Computed values

Compound, System, Method, Remark, Result
hydroxylated α-quartz SiO2(0001) (9.7 geminal silanols/nm²), "etch step (*O)2Si(OH)2 + H2O(g) + H2O(g) → (*O)Si(OH)3 + *OH + H2O(g) (H2O breaking the Si-O back bond, with a second H2O as the proton's relay), computational cell spanning 1.44 nm² in the surface plane", r2SCAN+rVV10, not checked against measurements, combined adsorption energy E_ads of both molecules in the pre-reaction complex (negative if favourable) -1.16 eV; net energy change from isolated reactants to isolated products 0.81 eV; net energy change from separated reactants to separated products at the best site located 0.04 eV; reaction energy from separated reactants to adsorbed products 0.14 eV
(2×1)-reconstructed Ge(100) surface with each dimer atom capped by a single H, "etch step (*Ge)2(*GeH)GeF + HF(g) + H2O(g) → (*Ge)(*GeH)GeF2 + *GeH + H2O(g) (HF breaking the Ge-Ge back bond, with H2O as the proton's relay), computational cell spanning 1.28 nm² in the surface plane", r2SCAN+rVV10, not checked against measurements, combined adsorption energy E_ads of both molecules in the pre-reaction complex (negative if favourable) -1.12 eV; net energy change from isolated reactants to isolated products 0.00 eV; reaction energy from separated reactants to adsorbed products -0.49 eV; desorption energy E_des of the volatile product 0.49 eV
Si(110):H (1 H per top Si), "etch step (*Si)(*SiH)2SiH + H2O(g) + H2O(g) → (*Si)(*SiH)2Si(OH) + H2(g) + H2O(g) (H2O replacing H, with a second H2O as the proton's relay), computational cell spanning 1.25 nm² in the surface plane", rev-vdW-DF2//r2SCAN+rVV10, not checked against measurements, combined adsorption energy E_ads of both molecules in the pre-reaction complex (negative if favourable) -0.49 eV; net energy change from isolated reactants to isolated products -0.61 eV; reaction energy from separated reactants to adsorbed products -0.91 eV; E_des (both gaseous products together) 0.30 eV
Si0.5Ge0.5(100) (2×1) reconstruction with one H on each atom of the dimers, "etch step (*Si)2(*SiH)GeF + HF(g) + H2O(g) → (*Si)(*SiH)GeF2 + *SiH + H2O(g) (HF breaking the Ge-Si back bond, with H2O as the proton's relay), 1.22 nm² cell, Ge site starting with one 1.76 Å bond to F and 2.40, 2.41 and 2.45 Å bonds to Si", ωB97M-V//r2SCAN+rVV10, not checked against measurements; one random arrangement of the alloy, combined adsorption energy of the two reactant molecules before reaction (negative = exothermic) -1.00 eV
β-Si3N4(0001) with 6.0 NH2 and 6.0 NH per nm², "reaction N-InMe2* + NH3 + NH3 → N-InMe(NH2)* + CH4 + NH3 (co-reactant's ligand exchange; following N-H* + InMe3 → N-InMe2* + CH4; the grafted In is bonded to one N and two NH2 of the surface), 1.50 nm² cell", r2SCAN+rVV10, not checked against measurements, "ΔE_coads, both molecules before reaction, negative means bound -0.79 eV; E(separated products) − E(separated reactants) -0.57 eV; reaction energy for the lowest-energy site found, between separated reactants and separated products -0.70 eV; reaction energy from separated reactants to adsorbed products, before desorption -1.26 eV; E_des (both gaseous products together) 0.68 eV"